* CaScGaS4 (space group Imma, no. 74), at T = 300 K: r2SCAN lattice thermal conductivity 7.6 W/(m K), isotopically pure lattice thermal conductivity 7.7 W/(m K), lattice thermal conductivity in 100 nm grains 4.4 W/(m K), lattice thermal diffusivity 4.5 mm²/s, isochoric heat capacity 1.71 MJ/(m³ K), heat capacity weighted anharmonic linewidth percent of frequency 1.5
* Al3O3N (space group R-3m, no. 166): r2SCAN mean longitudinal polar phonon 103 meV